Computed values

AsAuCs2 [Cmcm] (under biaxial strain of -0.75% in the (001) plane) was studied in r2SCAN (remark: doubtful), where its total (electronic + ionic) dielectric constant equals 13.4.
beta-Sn (+1.5% [100] uniaxial strain) was studied in MS-B86bl, where its electronic DOS in a window of about ±0.2 eV centered on the Fermi energy equals 0.467 states/eV per atom and its mean magnitude of the group velocity on the Fermi surface equals 13.01 10⁵ m/s.